crystal	symmetry	theory	remark	mean distance from the Mn site to its first shell of neighbours [Å]
monoclinic WMn2	C2/m	DFT (PBEsol)	-	2.678
monoclinic MoMn5	C2/m	r2SCAN meta-GGA	doubtful	2.739
monoclinic IrMn5	C2/m	DFT (PBEsol)	not the ground state	2.618